Formula  Case  Method  Remark  Activation barrier (from the adsorbed state) [eV]  Transition-state energy (relative to the separated reactants) [eV]
α-cristobalite SiO2(101) with 4.9 single silanols per nm²  reaction O-H* + ZrCp(NMe2)3 → O-Zr(NMe2)3* + CpH (first ligand exchange), 1.63 nm² cell  HSE06-D3(BJ)//r2SCAN+rVV10  r2SCAN+rVV10 missed its lab check on barriers; a barrierless path may exist; a higher saddle may lie on the way  0.94  -0.20